First-principles data

* polar dissociation of an isolated WCl2(NH2) molecule to WCl(NH2)⁺ and Cl⁻ by electron impact: r2SCAN-D4//ωB97X-D3(BJ) (remark: not checked against measurements) 0 K thermochemical threshold energy 8.31 eV
* gas-phase dissociative electron attachment e⁻ + SiH2(NEt2)2 → SiH(NEt2)2 + H⁻: r2SCAN-D4//ωB97X-D3(BJ) (remark: not checked against measurements) 0 K thermochemical threshold energy 3.03 eV